Within r2SCAN-L, YSc2In2N5 (R-3m) is found to have an electron effective mass of 0.64 m_0.
Within hybrid DFT (HSE06), the cesium rubidium lithium bromide CsRbLi$_{4}$Br$_{6}$ (C2/m, no. 12) is found to have an electron effective mass of 0.36 m_0.
Within r2SCAN+D3(BJ)-ATM, Ba1 Hf1 O6 Pt1 Sr1 (Cm, no. 8) (remark: doubtful) is found to have an electron effective mass of 0.46 m_0.
H4CrO2Br2 (C2/m) was studied in AM05+U+SOC, where its electron effective mass equals 1.33 m_0.
Within r2SCAN+D3(BJ)-ATM, Na2ScBiS4 (P2/m) (remark: doubtful) is found to have an electron effective mass of 0.91 m_0.
Within HLE17, Ge1 Mg1 N1 P1 (I2$_{1}$2$_{1}$2$_{1}$, no. 24) is found to have an electron effective mass of 0.19 m_0.
Within r2SCAN+D3(BJ), LiH3SO (C2/m) is found to have an electron effective mass of 0.51 m_0.
Within LDA+U, the barium hafnium tin oxide Ba$_{3}$Hf$_{2}$SnO$_{9}$ (P$\bar{3}$m1, no. 164) is found to have an electron effective mass of 0.73 m_0.
N1 O2 Sr1 Ta1 (I4cm, no. 108) was studied in hybrid DFT (HSE06), where its electron effective mass equals 0.55 m_0.
KScTe2 (P63/mmc) was studied in HSEsol, where its electron effective mass equals 0.55 m_0.
C1 La1 N2 O2 Sc1 (P3m1, no. 156) was studied in WC (remark: doubtful), where its electron effective mass equals 1.60 m_0.
Mg6 S1 Se4 Te1 (Cm, no. 8) was studied in vdW-DF2, where its electron effective mass equals 0.20 m_0.
the calcium aluminum sulfide CaAl$_{2}$S$_{4}$ (P$\bar{4}$2m, no. 111) was studied in LDA (VWN), where its electron effective mass equals 0.31 m_0.
Al1 Ga1 O6 Si2 (P31m, no. 157) was studied in r2SCAN+D3(BJ)-ATM, where its electron effective mass equals 1.10 m_0.
Ac4 S3 Se1 Te2 (Cm, no. 8) was studied in hybrid DFT (HSE06) (remark: doubtful), where its electron effective mass equals 0.45 m_0.
Within r2SCAN+rVV10, Pb5 S4 Se1 (I4/mmm, no. 139) is found to have an electron effective mass of 0.16 m_0.